Calculated properties

crystal, space group, case, method, result
AmS2Br2, "C2/m, no. 12", -, r2SCAN+rVV10, net magnetic moment μ 0.00 μB/atom
HgIn4P4S, "R3m, no. 160", "Ni_In, site 3a at 0 0 0.4", r2SCAN+rVV10 with HSE06 band edges, "PL FWHM (300 K, electron capture, initial charge 0) 0.27 eV"
2H-MoTe2, P63/mmc, "Te migration by the interstitial mechanism, path: the easiest", r2SCAN+rVV10 on a learned potential's paths, migration energy barrier 0.16 eV
K3GdAs2S8, C2/c, "(110) surface, ending in K over As", r2SCAN+rVV10, magnetization integrated within the sphere around each topmost Gd atom 6.96 μB